Computed values

At the rev-vdW-DF2//r²SCAN+rVV10 level, the reaction aniline → NHPh* + H* (by N-H scission) on clean CoSi₂(111) surface with Si-Co-Si trilayer termination (1.10 nm² periodic slab model) (remark: not checked against measurements) shows a reaction energy from the separated reactants to the adsorbed products, with the surface annealed of -1.43 eV.
According to optB88-vdW//r²SCAN+rVV10, the reaction HfCl4 → HfCl4* (between the inhibitors) at a full inhibitor layer of pinacolborane (bound by HBpin + H* → BC6H12O2* + H2; 3.3 per nm²), less one molecule per cell, on OH-terminated amorphous HfO₂ (6.7 OH nm⁻²) (1.19 nm² periodic slab model) (remark: not checked against measurements; one patch of a glass that a learned potential made) has a reaction energy before product desorption, relative to the separated reactants of -1.79 eV.
According to optB88-vdW//r²SCAN+rVV10, the reaction Mo(CO)6 → Mo(CO)6* (between the inhibitors) at a full inhibitor layer of iodoethane (bound by EtI → C2H5* + I*; 2.6 per nm²) on bare Mo(110) slab (1.54 nm² periodic slab model) (remark: not checked against measurements; the inhibitors move aside, over an unknown barrier) has a reaction energy before product desorption, relative to the separated reactants of -2.16 eV.
At the rev-vdW-DF2//r²SCAN+rVV10 level, the reaction N-H* + MoO2Cl2 → N-MoO2Cl* + HCl on NH₂/H-terminated Si(100)-(2×1) (one of each per dimer, all NH₂ on the same side of the dimer row) (1.18 nm² periodic slab model) (remark: not checked against measurements) shows a reaction energy to the fully separated products, referenced to the separated reactants of -0.01 eV.
According to ωB97M-V//r²SCAN+rVV10, the reaction Ge-H* + Hf(NMe2)4 → Ge-Hf(NMe2)3* + HNMe2 (Hf(NMe2)4 = tetrakis(dimethylamido)hafnium) on Si0.5Ge0.5(100), with OH on each dimer's Si and H on its Ge, on alternate sides of the row (1.22 nm² cell) (remark: not checked against measurements; one random arrangement of the alloy) has a reaction energy before product desorption, relative to the separated reactants of -1.50 eV, a reaction energy to the fully separated products, referenced to the separated reactants of -0.49 eV, an E(separated products) − E(separated reactants), with the surface annealed of -0.63 eV and an energy cost of desorbing the volatile by-product of 1.01 eV.
According to HSE06-D3(BJ)//r²SCAN+rVV10, the reaction O-[C3H9Si]* + Ru(EtCp)2 → O-Ru(EtCp)* + [C3H9Si]EtCp (Ru(EtCp)2 = bis(ethylcyclopentadienyl)ruthenium) at a full inhibitor layer of (dimethylamino)trimethylsilane (bound by SiMe3(NMe2) + H* → SiC3H9* + C2H7N; 2.5 per nm²), less one molecule per cell, on amorphous Si2N2O with 1.7 NH2, 3.4 OH and 3.4 NH per nm² (1.18 nm² cell) (remark: not checked against measurements; its edge-sharing tetrahedra may be unusually reactive; one patch of a glass that a learned potential made; the slab has a lower form) has a reaction energy before product desorption, relative to the separated reactants of 3.28 eV and a reaction energy to the fully separated products, referenced to the separated reactants of 3.60 eV.
At the optB88-vdW//r²SCAN+rVV10 level, the reaction Mo(MeCp)(CO)2(NO) → Mo(MeCp)(CO)(NO)* + CO (Mo(MeCp)(CO)2(NO) = dicarbonyl(methylcyclopentadienyl)(nitrosyl)molybdenum) on amorphous WO₃ with 4.1 OH/nm² (model of the native oxide on W) (1.46 nm² periodic slab model) (remark: not checked against measurements; one patch of a glass that a learned potential made) shows a reaction energy before product desorption, relative to the separated reactants of -0.10 eV, a reaction energy to the fully separated products, referenced to the separated reactants of 0.11 eV and an energy cost of desorbing the volatile by-product of 0.21 eV.
According to r²SCAN+rVV10, the reaction Ru(tmm)(CO)3 → C7H5O3Ru* + H* (by C-H scission; Ru(tmm)(CO)3 = tricarbonyl(trimethylenemethane)ruthenium) at a full inhibitor layer of 1-octanethiol (bound by OctSH → C8H17S* + ½ H2; 5.7 per nm²), less one molecule per cell, on bare Ru(0001) slab (1.57 nm² periodic slab model) (remark: not checked against measurements; the inhibitors move aside, over an unknown barrier; the reference layer relaxed to a lower form) has a reaction energy before product desorption, relative to the separated reactants of 0.27 eV.
According to rev-vdW-DF2//r²SCAN+rVV10, the reaction Ru(tmm)(CO)3 → Ru(tmm)(CO)2* + CO* (Ru(tmm)(CO)3 = tricarbonyl(trimethylenemethane)ruthenium) at a full inhibitor layer of 1,3-dimethylimidazol-2-ylidene (bound by IMe → C5H7N2* + ½ H2; 3.4 per nm²), less one molecule per cell, on clean TiN(100) surface (1.78 nm² periodic slab model) (remark: not checked against measurements; its electronic state is in doubt) has a reaction energy before product desorption, relative to the separated reactants of -0.02 eV.
According to rev-vdW-DF2//r²SCAN+rVV10, the reaction Mo(PhEt)2 → C16H19Mo* + H* (by C-H scission; Mo(PhEt)2 = bis(ethylbenzene)molybdenum) on Co native oxide surface model: wurtzite CoO(0001), 5.7 OH/nm², all bridging (1.40 nm² periodic slab model) (remark: not checked against measurements; this method nearly closes the oxide's gap) has a reaction energy before product desorption, relative to the separated reactants of 0.43 eV.
According to optB88-vdW//r²SCAN+rVV10, the reaction N-H* + HfCp(NMe2)3 → N-Hf(NMe2)3* + CpH (HfCp(NMe2)3 = (cyclopentadienyl)tris(dimethylamido)hafnium) on α-cristobalite SiO₂(101) with a surface NH₂ density of 4.9 nm⁻² (1.63 nm² periodic slab model) (remark: not checked against measurements; the slab has a lower form; the surface is metastable, as it has a lower form) has a reaction energy before product desorption, relative to the separated reactants of -0.66 eV, a reaction energy to the fully separated products, referenced to the separated reactants of -0.12 eV and an energy cost of desorbing the volatile by-product of 0.54 eV.
At the optB88-vdW//r²SCAN+rVV10 level, the reaction Ru(tmm)(CO)3 → Ru(tmm)(CO)2* + CO (Ru(tmm)(CO)3 = tricarbonyl(trimethylenemethane)ruthenium) at a full inhibitor layer of (dimethylamino)trimethylsilane (bound by SiMe3(NMe2) + H* → SiC3H9* + C2H7N; 2.8 per nm²), less one molecule per cell, on hydroxylated wz-ZnO(0001) slab with a bridging OH surface density of 5.6 nm⁻² (1.44 nm² periodic slab model) (remark: not checked against measurements; the polar slab has an unscreened field) shows a reaction energy before product desorption, relative to the separated reactants of 0.31 eV and a reaction energy to the fully separated products, referenced to the separated reactants of 0.30 eV.